Simulation summary

compound, symmetry, system, functional, remark, result
lead zirconate titanate 50/50, R3m, tantalum dopant on a zirconium site, DD-RSH-CAM, this charge state isn't settled, "d_min(Ta–O), q = +1 1.88 Å; off-center displacement of Ta (charge state +1) 0.05 Å; d_min(Ta–O), q = 0 1.86 Å; off-center displacement of Ta (charge state 0) 0.05 Å"
ordered Hf0.5Zr0.5O2, P-1, "tantalum dopant on a zirconium site, ordered alloy", HSE06, -, "d_min(Ta–O), q = +1 1.95 Å; off-center displacement of Ta (charge state +1) 0.02 Å; d_min(Ta–O), q = 0 2.02 Å; off-center displacement of Ta (charge state 0) 0.03 Å; d_min(Ta–O), q = -1 2.10 Å; off-center displacement of Ta (charge state -1) 0.07 Å"